DFT results

loss of S⁻ from HfS2 on gas-phase electron attachment to leave neutral HfS / PBE0-D3(BJ)//ωB97X-D3(BJ) (remark: not checked against measurements) / thermodynamic threshold energy at 0 K 2.66 eV
gas-phase ion-pair formation e⁻ + Mo(CO)(PMe3) → Mo(PMe3)⁻ + CO⁺ + e⁻ / ωB97M-V//ωB97X-D3(BJ) (remark: not checked against measurements) / thermodynamic threshold energy at 0 K 15.42 eV
gas-phase dissociative ionization e⁻ + iBu → iPr + CH2⁺ + 2 e⁻, parent molecule: isobutyl radical / CCSD(T)//ωB97X-D3(BJ) (remark: not checked against measurements) / thermodynamic threshold energy at 0 K 14.43 eV
the gas-phase dissociative electron attachment e⁻ + Ru(OH)2 → Ru(OH)⁻ + OH / B2GP-PLYP-D3(BJ)//ωB97X-D3(BJ) (remark: not checked against measurements; a ground state's spin is unsure) / thermodynamic threshold energy at 0 K 3.01 eV
gas-phase dissociative electron attachment e⁻ + tBuI → tBu + I⁻, parent molecule: tert-butyl iodide / B2GP-PLYP-D3(BJ)//ωB97X-D3(BJ) (remark: not checked against measurements) / thermodynamic threshold energy at 0 K -0.66 eV
OH⁻ formation from SbO(OH) by gas-phase DEA with loss of neutral SbO / B2GP-PLYP-D3(BJ)//ωB97X-D3(BJ) (remark: not checked against measurements) / thermodynamic threshold energy at 0 K 1.88 eV
gas-phase dissociative ionization e⁻ + InH2(OSiMe3) → InH(OSiMe3) + H⁺ + 2 e⁻ / CCSD(T)//ωB97X-D3(BJ) (remark: not checked against measurements) / thermodynamic threshold energy at 0 K 16.54 eV
dissociative electron capture by gaseous MgClBr to give MgCl⁻ and atomic bromine / r²SCAN-D4//ωB97X-D3(BJ) (remark: not checked against measurements) / thermodynamic threshold energy at 0 K 2.71 eV
gas-phase dissociative ionization e⁻ + GaBr3(PMe3) → GaBr2(PMe3) + Br⁺ + 2 e⁻ / ωB97M-V//ωB97X-D3(BJ) (remark: not checked against measurements) / thermodynamic threshold energy at 0 K 15.49 eV
gas-phase dissociative electron attachment e⁻ + Sc(SiMe3)Cl2 → Sc(SiMe3)Cl + Cl⁻ / r²SCAN-D4//ωB97X-D3(BJ) (remark: not checked against measurements) / thermodynamic threshold energy at 0 K 1.71 eV
gas-phase dissociative electron attachment e⁻ + Si(SiMe3)Cl3 → Si(SiMe3)Cl2 + Cl⁻ / r²SCAN-D4//ωB97X-D3(BJ) (remark: not checked against measurements) / thermodynamic threshold energy at 0 K 0.94 eV
e + HfF(NH2) → NH2 + HfF+ + 2e (dissociative ionization, gas phase) / ωB97M-V//ωB97X-D3(BJ) (remark: not checked against measurements; the spin-orbit correction may lower a closed shell slightly too much; spin-contaminated) / thermodynamic threshold energy at 0 K 11.53 eV
gas-phase dissociative electron attachment e⁻ + MoCpCl(CO)3 → MoCp(CO)3 + Cl⁻ / B2GP-PLYP-D3(BJ)//ωB97X-D3(BJ) (remark: not checked against measurements) / thermodynamic threshold energy at 0 K -0.38 eV
gas-phase dissociative ionization e⁻ + SiCpMe3 → SiMe3 + Cp⁺ + 2 e⁻ / ωB97M-V//ωB97X-D3(BJ) (remark: not checked against measurements) / thermodynamic threshold energy at 0 K 11.62 eV
gas-phase dissociative ionization e⁻ + Hf(MeCp)2Me → Hf(MeCp)Me + MeCp⁺ + 2 e⁻ / B2GP-PLYP-D3(BJ)//ωB97X-D3(BJ) (remark: not checked against measurements; a ground state's spin is unsure) / thermodynamic threshold energy at 0 K 12.80 eV
the gas-phase dissociative ionization e⁻ + Ta(OMe)5 → Ta(OMe)4⁺ + OCH3 + 2 e⁻ / ωB97M-V//ωB97X-D3(BJ) (remark: not checked against measurements) / thermodynamic threshold energy at 0 K 8.89 eV